free-standing ZrO<sub>2</sub> slab (parent phase: tetragonal P42/nmc, orientation: (101), cation layers: 6), unpassivated, 1 substitutional Nb on Zr and 1 N on O per 45 Å² cell in cation layer 2 from the surface, orientation indexed to a = 3.6 Å, b = 3.6 Å, c = 5.2 Å by PBEsol on r²SCAN+rVV10 geometries (remark: the same calculation in r2SCAN+rVV10 missed its lab check) -> segregation energy relative to the film centre, negative if favourable -0.155 eV per Nb